Simulation summary

Formula	Space group	System	Method	Remark	Equilibrium activation energy of diffusion as an interstitial, from its most stable site (Ni-rich) [eV]	Equilibrium activation energy of diffusion as an interstitial, from its most stable site (Si-rich) [eV]
orthorhombic dinickel silicide	Pnma, No. 62	Ge impurity, chemical potentials bounded by the elemental phases or spontaneous vacancy formation, competing compounds not considered	PBEsol on r²SCAN geometries	not checked against measurements	6.30	4.43